Computed values

We ran HSE06 on B2 In1 N1 Sb2 (P3m1) (same cell size and shape as GaB2NSb2) and found that its calculated band gap is 0.00 eV.